DFT-r2SCAN gives LuPtAl (P-62m) a calculated bandgap of 0.00 eV.